First-principles data

(Ca, Ti)-codoped w-GaN with Ca on 16.7% and Ti on 16.7% of cation sites, (0001) film at -2% biaxial strain, one quasi-random Ga32Ca8Ti8N48 cell | DFT (PBEsol) (remark: not checked against measurements) | piezoelectric coupling coefficient kt^2 1.6 %
ZnO (wurtzite), Be content 41.7% of cation sites, stress-free, one quasi-random Zn28Be20O48 cell | HSE06 hybrid DFT (remark: not checked against measurements) | piezoelectric coupling coefficient kt^2 1.4 %
(Ca, Hf)-codoped w-AlN with Ca on 16.7% and Hf on 16.7% of cation sites, (0001) film at 0% biaxial strain, one quasi-random Al32Ca8Hf8N48 cell | r2SCAN meta-GGA (remark: the same calculation in r2SCAN+rVV10 missed its lab check) | piezoelectric coupling coefficient kt^2 9.2 %
wurtzite Al0.75Sc0.25N with Zr on 6.25% of the cation sites and compensating vacancies on 2.08% of the cation sites, (0001) film at +1% biaxial strain, one quasi-random Al32Sc12Zr3N48 cell | r²SCAN+rVV10 (remark: this method missed its lab check) | piezoelectric coupling coefficient kt^2 23.4 %
(Zn, Zr)-codoped w-AlN with Zn on 25% and Zr on 25% of cation sites, stress-free, one quasi-random Al24Zn12Zr12N48 cell | r²SCAN+rVV10 (remark: this method missed its lab check) | piezoelectric coupling coefficient kt^2 18.3 %
wurtzite GaN with Ca on 16.7% of the cation sites and Sn on 16.7% of the cation sites, stress-free, one quasi-random Ga32Ca8Sn8N48 cell | r2SCAN meta-GGA (remark: not checked against measurements) | piezoelectric coupling coefficient kt^2 3.7 %
wurtzite GaN with Zn on 16.7% of the cation sites and Ta on 8.33% of the cation sites, stress-free, one quasi-random Ga36Zn8Ta4N48 cell | HSE06 hybrid DFT (remark: not checked against measurements) | piezoelectric coupling coefficient kt^2 2.0 %
AlN (wurtzite), Y content 16.7% of cation sites, (0001) film at -1% biaxial strain, one quasi-random Al40Y8N48 cell | DFT-LDA (remark: the same calculation in r2SCAN+rVV10 missed its lab check) | piezoelectric coupling coefficient kt^2 9.2 %
wurtzite ZnO with Li on 8.33% of the cation sites and B on 8.33% of the cation sites, stress-free, one quasi-random Zn40Li4B4O48 cell | DFT-LDA (remark: not checked against measurements) | piezoelectric coupling coefficient kt^2 10.5 %
ZnO (wurtzite), Mg content 50% of cation sites, stress-free, one quasi-random Zn24Mg24O48 cell | DFT-LDA (remark: not checked against measurements) | piezoelectric coupling coefficient kt^2 15.5 %
(Mg, Ti)-codoped w-GaN with Mg on 12.5% and Ti on 12.5% of cation sites, stress-free, one quasi-random Ga36Mg6Ti6N48 cell | r²SCAN+rVV10 (remark: not checked against measurements) | piezoelectric coupling coefficient kt^2 3.5 %
(In, La)-codoped w-AlN with In on 12.5% and La on 12.5% of cation sites, stress-free, one quasi-random Al36In6La6N48 cell | r²SCAN+rVV10 (remark: this method missed its lab check) | piezoelectric coupling coefficient kt^2 6.6 %
(Ca, Si)-codoped w-GaN with Ca on 8.33% and Si on 8.33% of cation sites, (0001) film at -2% biaxial strain, one quasi-random Ga40Ca4Si4N48 cell | r²SCAN+rVV10 (remark: not checked against measurements) | piezoelectric coupling coefficient kt^2 0.6 %
(Zn, Hf)-codoped w-AlN with Zn on 16.7% and Hf on 16.7% of cation sites, (0001) film at -2% biaxial strain, one quasi-random Al32Zn8Hf8N48 cell | DFT-LDA (remark: the same calculation in r2SCAN+rVV10 missed its lab check) | piezoelectric coupling coefficient kt^2 8.8 %
wurtzite AlN with 25% Y on the cation sublattice, the Y atoms occupying only every other basal plane, stress-free, Al36Y12N48 cell | DFT (PBEsol) (remark: the same calculation in r2SCAN+rVV10 missed its lab check) | piezoelectric coupling coefficient kt^2 8.7 %
wurtzite Ga0.75Sc0.25N with In on 12.5% of the cation sites, stress-free, one quasi-random Ga30Sc12In6N48 cell | r2SCAN meta-GGA (remark: not checked against measurements) | piezoelectric coupling coefficient kt^2 6.7 %